Calculated properties

Ru2Cu3 (space group I4/mmm)
functional: DFT (PBEsol)
phonon-limited resistivity at 300 K: 21.1 μΩ cm